## Ru(101̄2) GB with S_i at site 2
r²SCAN (VASP, on a learned potential's structure, cutoff ev: 450, mesh ang: 32, semicore: True) results
segregation energy per point defect: -1.61 eV

## Σ5(310) grain boundary of Rh doped interstitially with B at site 1
DFT (r2SCAN) results
segregation energy per point defect: -1.14 eV
E_GB: 0.69 J m⁻²
excess volume: 0.504 Å

## Σ17(530) Cu GB with S_Cu at the tight site
r²SCAN (VASP, on a learned potential's structure, cutoff ev: 450, mesh ang: 32) results
segregation energy per point defect: -1.09 eV
E_GB: 0.49 J m⁻²

## Σ11(113) boundary of cobalt with N solute in interstice 1
DFT (r2SCAN) results
segregation energy per point defect: -0.23 eV
E_GB: 0.19 J m⁻²
excess volume: 0.407 Å
grain boundary specific resistivity: 0.914 fΩ m²

## a Σ3(112) grain boundary in W with H in hole 3 and Si for its tight atom
DFT (r2SCAN) results
segregation energy per point defect: -0.14 eV
E_GB: 0.47 J m⁻²
excess volume: 1.29 Å

## Ir Σ27(115) GB with interstitial B at site 1 and with S and Si substituting for Ir at the expanded and compressed sites respectively
r²SCAN (VASP, on a learned potential's structure, cutoff ev: 450, mesh ang: 32) results
segregation energy per point defect: -1.69 eV
E_GB: -0.37 J m⁻²

## Ru(101̄2) GB with C_i at site 3
DFT (r2SCAN) results
segregation energy per point defect: -0.16 eV
excess volume: 0.526 Å

## a Σ5(310) grain boundary in Mo with S in hole 1 and O in hole 2
LDA (VASP, on a learned potential's structure) results
segregation energy per point defect: -2.14 eV